r2SCAN+D3 gives a-GeAsSbSe (atomic ratio Ge:As:Sb:Se = 11.5:24:11:53.5) (remark: a learned potential made the glass) a formation energy per atom of -0.100 eV per atom.